Task: estimate the PBEsol result for Pd7Au (Fm-3m).
Answer: average DOS within approximately ±0.4 eV of the Fermi level 1.573 states/eV per atom, Hill shear modulus 48.72 GPa, VRH Young's modulus 135.1 GPa, stiffness matrix element C11 230.7 GPa, stiffness matrix element C12 183.3 GPa and stiffness matrix element C44 78.66 GPa

Task: estimate the r²SCAN+SOC result for a neutral Sc vacancy in Mg2ScAu4Al (R-3m) (32-atom cell).
Answer: average DOS within approximately ±0.4 eV of the Fermi level 0.358 states/eV per atom